compound; space group; case; theory; remark; result
YPt5As (001) surface; P4/mmm; -; RPBE; -; "RPBE ΔE_ads(*H) -0.29 eV; RPBE ΔE_ads(*O) 1.78 eV; hydrogen adsorption energy minus oxygen adsorption energy calculated with the RPBE functional -2.07 eV"
Ba8Bi4O3 (001) surface; I4/mmm; -; RPBE; relaxed again to a volume 8% larger than its try's; "RPBE ΔE_ads(*H) -0.35 eV; RPBE adsorption energy of OH -0.27 eV; ΔE(*H) − ΔE(*OH) (GGA-RPBE) -0.08 eV"
La2Pd5Ge2 (001) surface; P4/mmm; -; RPBE; -; "RPBE ΔE_ads(*H) -0.343 eV; RPBE adsorption energy of CO -0.80 eV; ΔE(*H) − ΔE(*CO) (GGA-RPBE) 0.46 eV"
HfMoN (001) surface; P4/nmm; -; RPBE; -; RPBE ΔE_ads(*H) 0.442 eV
dysprosium diselenide (DySe2); P4/nmm; (001) face; RPBE; -; RPBE ΔE_ads(*H) 0.94 eV
La7Pd3 (0001) surface; P6_3mc; slab: large; RPBE; -; RPBE ΔE_ads(*H) -0.739 eV
PdTe5; P2/m; (001) surface; RPBE; -; "RPBE ΔE_ads(*H) 0.63 eV; RPBE adsorption energy of OOH 4.333 eV; ΔE(*H) − ΔE(*OOH) (GGA-RPBE) -3.70 eV"
Sc2PtSi; Amm2; (001) surface; RPBE; -; RPBE ΔE_ads(*H) -0.48 eV
Bi2S3; R-3m; (0001) surface; RPBE; -; RPBE ΔE_ads(*H) 1.04 eV
Ni21Ga2B6; Fm-3m; (111) surface; RPBE; -; "RPBE ΔE_ads(*H) -0.55 eV; RPBE adsorption energy of CH3 0.60 eV; ΔE(*H) − ΔE(*CH3) (GGA-RPBE) -1.15 eV"
Ti2WIn (110) surface; Fm-3m; slab: large; RPBE; -; "RPBE ΔE_ads(*H) -1.00 eV; RPBE adsorption energy of OH -1.724 eV; ΔE(*H) − ΔE(*OH) (GGA-RPBE) 0.72 eV"
rutile-type ruthenium oxide (110) surface; -; -; RPBE; -; RPBE ΔE_ads(*H) -1.01 eV
TiW7; P4/mmm; -; RPBE; -; "RPBE ΔE_ads(*H) -0.81 eV; RPBE adsorption energy of OH -1.328 eV; ΔE(*H) − ΔE(*OH) (GGA-RPBE) 0.52 eV"
YCu9Sn2 (001) surface; P4/mbm; -; RPBE; -; RPBE ΔE_ads(*H) -0.04 eV
LaOsGe3 (100) surface; I4mm; -; RPBE; -; "RPBE ΔE_ads(*H) -0.539 eV; RPBE adsorption energy of CO -2.11 eV; ΔE(*H) − ΔE(*CO) (GGA-RPBE) 1.57 eV"
Nb2Ni3Ga (0001) surface; P6_3/mmc; -; RPBE; -; "RPBE ΔE_ads(*H) -0.458 eV; RPBE adsorption energy of CO -1.60 eV; ΔE(*H) − ΔE(*CO) (GGA-RPBE) 1.14 eV"